First-principles data

FePtCu (space group Imm2) by HSE06 hybrid DFT (remark: doubtful: it includes the strain energy of another functional's geometry) -> ΔE$_f$ -0.3 eV atom⁻¹
Sc$_3$Pd$_2$ (space group P4/mbm) by DFT-LDA (remark: doubtful: it includes the strain energy of another functional's geometry) -> ΔE$_f$ -0.7 eV atom⁻¹
CsZnAs (space group P$\bar{6}$m2) by PET-OMat-S (machine-learned potential) -> ΔE$_f$ -0.4 eV atom⁻¹
Y4AgIn (space group P4/mmm) by HSE06 hybrid DFT (remark: doubtful: it includes the strain energy of another functional's geometry) -> ΔE$_f$ -0.3 eV atom⁻¹
ordered Ta$_{0.25}$Nb$_{0.75}$Ni (space group I4mm) by MACE-MPA-0 (machine-learned potential) -> ΔE$_f$ -0.2 eV atom⁻¹
Ba2AuSe (space group Cmcm) by r2SCAN+D3(BJ)+SOC (remark: doubtful: it includes the strain energy of another functional's geometry) -> ΔE$_f$ -1.5 eV atom⁻¹
LaIrAuGa$_2$ (space group P4/nmm) by GGA-PBEsol -> ΔE$_f$ -0.7 eV atom⁻¹
Zr$_8$Zn$_4$InGa$_3$ (space group Immm) by SOGGA (remark: doubtful: it includes the strain energy of another functional's geometry) -> ΔE$_f$ -0.4 eV atom⁻¹
La4AsPTe2 (space group Pmm2) by GGA-PBEsol -> ΔE$_f$ -1.6 eV atom⁻¹
diindium pentatelluride(II) (space group C2/c) by r2SCAN+D3(BJ) (remark: doubtful: the cells may differ in a second way, such as a distortion that only some of them made, so their differences needn't come from the stated change) -> ΔE$_f$ -0.3 eV atom⁻¹; vs experiment: In2Te5 (phase not stated): formation enthalpy -175.3 kJ/mol (298.15 K)
Cs$_2$K$_2$CdAs$_2$ (space group R$\bar{3}$m) by r2SCAN meta-GGA -> ΔE$_f$ -0.5 eV atom⁻¹
Cu$_2$In$_2$SeS$_3$ (space group C2) by HSE06 hybrid DFT -> ΔE$_f$ -0.6 eV atom⁻¹